La-doped monoclinic ZrO2 (P21/c) with La on 6.25% of cation sites and charge-compensating vacancies on 1.56% of O sites, epitaxial constraint: polar phase (111), biaxial strain +2%, orientation of lowest energy for this phase, 1 SQS, Zr30La2O63
functional: HSE06 on r²SCAN+rVV10 geometries
remark: not checked against measurements
relative energy (polar Pca2_1 film = 0): -3.6 meV per formula unit

monoclinic (P21/c) Hf0.5Zr0.5O2 with Sr on 3.12% of the cation sites and compensating vacancies on 1.56% of the O sites, clamped to the polar phase's (111) plane at +3% biaxial strain, in its own lowest orientation, one quasi-random Zr16Hf15SrO63 cell
functional: DFT-r2SCAN
remark: not checked against measurements
relative energy (polar Pca2_1 film = 0): -43.4 meV per formula unit

antipolar orthorhombic Pbca HfO2 with a lanthanum cation fraction of 6.25% and a compensating oxygen-vacancy concentration of 1.56% of O sites, epitaxial constraint: polar phase (001), biaxial strain -1%, orientation of lowest energy for this phase, 1 SQS, Hf30La2O63
functional: r²SCAN+rVV10
remark: not checked against measurements
relative energy (polar Pca2_1 film = 0): -16.7 meV per formula unit